First-principles data

formula; method; remark; result
Be on amorphous HfO2; r2SCAN; "a learned potential made the glass; this method failed a lab check: effective work function on HfO₂"; effective gate work function φm,eff 3.505 eV
largely disordered MgRu/a-Al2O3 gate stack, interfacial oxygen 4.5 nm⁻²; r2SCAN; "a learned potential made the glass; this method failed its lab check"; effective gate work function φm,eff 3.805 eV
crystalline Ta3Ni/a-ZrO2 gate stack, interfacial oxygen 2 nm⁻²; r2SCAN; "a learned potential made the glass; this method failed its lab check"; effective gate work function φm,eff 3.708 eV
Ta3Ni/a-HfSiO4 gate stack; r2SCAN; "a learned potential made the glass; this method failed a lab check: effective work function on HfO₂"; effective gate work function φm,eff 4.271 eV
Ti3Ni/a-SiO2 gate stack; r2SCAN; a learned potential made the glass; "effective gate work function φm,eff 3.731 eV; Φm of the separated electrode 3.518 eV; unrelaxed work of separation 3.028 J m-2"
crystalline TaZr/a-ZrO2 gate stack, interfacial oxygen 2 nm⁻²; r2SCAN; "a learned potential made the glass; this method failed its lab check"; effective gate work function φm,eff 3.664 eV
Ni3Si/a-ZrO2 gate stack; r2SCAN; "a learned potential made the glass; this method failed a lab check: effective work function on HfO₂"; effective gate work function φm,eff 4.417 eV
crystalline NbTiC2/a-ZrO2 gate stack, interfacial oxygen 4.5 nm⁻²; r2SCAN; "a learned potential made the glass; this method failed its lab check"; effective gate work function φm,eff 3.686 eV